Computed values

## Cs2HgIBr3 in P21/m, (10-1) surface
r2SCAN results
valence band maximum below the vacuum level: 5.9 eV

## tetragonal Sc₄GeS₃ in I4/mmm, No. 139, (100) facet
r2SCAN results
r²SCAN adsorption energy E_ads of molecularly adsorbed NH₃: -0.91 eV

## orthorhombic La₄Ge₃Sb in Cmmm, No. 65, (130) facet
r2SCAN results
surface energy per unit area: 0.6 J/m^2

## YScO3 in Ibca
r2SCAN results
density: 4.51 g/cm3
decomposition energy (negative if stable): 38 meV/atom
energy of cohesion: 7.16 eV atom⁻¹
experiment: YScO3 (perovskite, Pnma): density 4.931 g/cm³ (from unit-cell volume)

## monoclinic Nd₂MnGaO₆ in P2₁/c, No. 14
r2SCAN results
density: 7.19 g/cm3
decomposition energy (negative if stable): 4 meV/atom

## BaY2PtO5 in P4/mbm
r2SCAN results
density: 7.78 g/cm3
decomposition energy (negative if stable): 8 meV/atom
energy of cohesion: 6.31 eV atom⁻¹

## rhombohedral Ag₂₄S₈ClF₇ in R3, No. 146
r2SCAN results
total magnetic moment per atom: 0.0 μB per atom

## triclinic Pb₁₅OsTe₂₄ in P1, No. 1
r2SCAN+rVV10 results
shear modulus G: 11 GPa
E-modulus: 30 GPa

## tetragonal Ag₂BeSiTe₄ in I4̄, No. 82
r2SCAN+rVV10 results
average volume per atom: 28 Å3/atom

## monoclinic ReSb₇As₂₄Te₄₈ in Cm, No. 8
r2SCAN+rVV10 results
remark: the magnetic order is undecided
total magnetic moment per atom: 0.0 μB per atom

## tetragonal Ba₃Ga₂O₆ in I4/mmm, No. 139, gap: HSE06, wavelength: 589, thickness: 500
r2SCAN results
computed Kane parameter Ep for the transition across the lowest direct bandgap: 2.33 eV

## orthorhombic Rb₂MoF₈ in Pnma, No. 62
r2SCAN+rVV10 results
density: 4.22 g/cm3
decomposition energy (negative if stable): -56 meV/atom
energy of cohesion: 4.29 eV atom⁻¹